First-principles data

DFT (PBEsol) gives the band of the antisymmetric deformation of CH3 bonded to Si (16 modes per cell) on α-cristobalite SiO2(101) with 4.9 Si-CH3 per nm² (cell covering 1.6 square nanometres) (remark: such values missed their lab check in r2SCAN+rVV10) a harmonic freq. (intensity-weighted avg.) of 1366 cm-1.
DFT (r2SCAN) predicts that a defect pair of interstitial nitrogen and a substitutional selenium atom in silicon (Si) (charge +1, Cs symmetry, local vibrational mode: the 2nd highest of 3) has a wave number within the harmonic approximation of 684 cm-1, a harmonic frequency calculated in the 64-atom host supercell with one k-point of 689 cm-1, a harmonic vibrational frequency with the defect's ¹⁴N replaced by ¹⁵N of 670 cm-1 and an ω_harm (²⁸Si → ³⁰Si at one Si 1.73 Å from defect N) of 677 cm-1.
HSE06 at r2SCAN's lattice predicts that a defect pair of interstitial nitrogen and silicon replacing hafnium in monoclinic hafnium oxide in P2_1/c (charge +3, C1 symmetry, local vibrational mode: the highest of 4) (remark: its lab check passed, but had no case like this) has a wave number within the harmonic approximation of 1176 cm-1.
RPBE at r2SCAN's lattice predicts that a defect pair of interstitial hydrogen and carbon replacing silicon in beta-silicon nitride in P6_3/m (charge -3, C1 symmetry, local vibrational mode: the 2nd highest of 3 found about its light atoms, a bend or wag of H across its bond to C) (remark: further local modes may be missing) has a wave number within the harmonic approximation of 1384 cm-1.
rev-vdW-DF2 gives the band of the bend of OH bonded to two Al (the highest in wavenumber of 3 such; one mode per cell) at the reacting site before the step O-H* + SiCl4 → O-SiCl3* + HCl on α-Al2O3(0001) (hydroxylated, bridging OH: 15.3 nm⁻²) (cell covering 1.4 square nanometres) (remark: such values missed their lab check in r2SCAN+rVV10) a wave number (harmonic) of 914 cm-1.
DFT (r2SCAN) predicts that O on C's site next to interstitial H in 4H-SiC in P63mc (4H polytype, charge +1, C1 symmetry, local vibrational mode: the 4th highest of 4, in a phonon gap) (remark: its lab check passed, but had no case like this; the structure may be metastable in r2SCAN) has a wave number within the harmonic approximation of 644 cm-1.
rev-vdW-DF2 gives the band of the Al-N stretch of NH2 bonded to Al and Hf (mixed with the motion of the slab's own bonds; one mode per cell) at the reacting site after the step N-H* + Hf(NMe2)4 → N-Hf(NMe2)3* + HNMe2 on AlN(10-10) with 1 ML NH2 atop surface Al and 1 ML H atop surface N (one per site) (cell covering 0.9 square nanometres) (remark: the product may have lower forms) a wave number (harmonic) of 666 cm-1.